With DFT (r2SCAN), we obtain for the (110) surface of SrPt2In3 intermetallic (Cmcm, no. 63) (6.7 Å film) a mean NN distance of 2.761 Å, a vertical distance between the film's topmost and bottommost nuclei of 5.817 Å and a minimum nearest-neighbour distance of 2.677 Å.
With hybrid DFT (HSE06), we obtain for the (100) surface of silver copper aluminum telluride AgCuAl2Te4 (I-42m, no. 121) (15.2 Å film) a mean NN distance of 2.591 Å, a vertical distance between the film's topmost and bottommost nuclei of 15.67 Å and a minimum nearest-neighbour distance of 2.424 Å.
With HSE06+D3, we obtain for a two-dimensional crystal of ordered InTe0.5S0.5 (R3m, no. 160) (3 layers) a mean NN distance of 2.684 Å, a thickness d from the bottommost to the topmost atom of 22.62 Å and a mean interlayer spacing ⟨d⟩ of 8.670 Å.
Calculations on the (010) surface of La3FeC3 (Cmcm) (10.6 Å film) with DFT (PBEsol) yield a mean NN distance of 2.119 Å, a vertical distance between the film's topmost and bottommost nuclei of 8.728 Å and a minimum nearest-neighbour distance of 1.771 Å.
With DFT (r2SCAN), we obtain for the (110) surface of ordered Hf0.5Zr0.5Si (P4/mmm, no. 123) (5.3 Å film) a mean NN distance of 2.704 Å, a vertical distance between the film's topmost and bottommost nuclei of 3.123 Å and a minimum nearest-neighbour distance of 2.700 Å.
Calculations on the (100) surface of AgPS (Pnma, no. 62) (11.8 Å film) with hybrid DFT (HSE06) yield a mean NN distance of 2.188 Å, a vertical distance between the film's topmost and bottommost nuclei of 9.924 Å and a minimum nearest-neighbour distance of 2.060 Å.
Calculations on the (100) surface of Zn2SnGeAs4 (I-4) (11.5 Å film) with hybrid DFT (HSE06) yield a mean NN distance of 2.451 Å, a vertical distance between the film's topmost and bottommost nuclei of 11.77 Å and a minimum nearest-neighbour distance of 2.337 Å.
With DFT (r2SCAN), we obtain for the (110) surface of SrCa2Au intermetallic (P4mm, no. 99) (8.0 Å film) a mean NN distance of 3.269 Å, a vertical distance between the film's topmost and bottommost nuclei of 5.632 Å and a minimum nearest-neighbour distance of 2.951 Å.